Calculated properties

1. C14H16Cu2N8S4 (space group P-1), at 2 GPa: r2SCAN+D3(BJ) magnetic moment 0.05 μB/atom
2. hexagonal EuGaGe (space group No. 194): PBEsol magnetic moment 2.32 μB/atom
3. orthorhombic Co$_{3}$Ni$_{7}$ (space group No. 38), under uniaxial strain of +2% in the [100] direction: LDA magnetic moment 0.93 μB/atom
4. trigonal Fe$_{2}$Pt (space group No. 164), at 5 GPa: r2SCAN-L magnetic moment 2.09 μB/atom
5. cubic TaRhCoZn (space group No. 216), under biaxial strain of +3.6% in the (110) plane: r2SCAN magnetic moment 0.27 μB/atom
6. CuMoO4 (space group P2/c): AM05 magnetic moment 0.00 μB/atom
7. rhombohedral IrCo$_{3}$Ni$_{3}$ (space group No. 160): r2SCAN magnetic moment 1.21 μB/atom
8. Mg2VO3 (space group Immm), +2% uniaxial strain along [010]: TASK magnetic moment 0.00 μB/atom
9. tetragonal Fe$_{2}$WCSn (space group No. 123), under biaxial strain of -1% in the (001) plane: HISS magnetic moment 0.83 μB/atom
10. cubic TiMnCo$_{4}$ (space group No. 216): PBEsol magnetic moment 1.29 μB/atom
11. VSnSe4 (space group C2/m), on the lattice of VPtSe4: rev-vdW-DF2 magnetic moment 0.10 μB/atom
12. orthorhombic VSiCSn (space group No. 25): r2SCAN magnetic moment 0.75 μB/atom
13. tetragonal VAl$_{2}$ (space group No. 139): r2SCAN+SOC (remark: not the ground state) magnetic moment 0.33 μB/atom
14. orthorhombic Ca$_{2}$RuO$_{4}$ (space group No. 64), at 4 GPa: HSE06 magnetic moment 0.29 μB/atom
15. Mn2Co3Al (space group P-3m1): SOGGA magnetic moment 1.33 μB/atom
16. CaCrH6 (space group R-3): HSE06 magnetic moment 0.33 μB/atom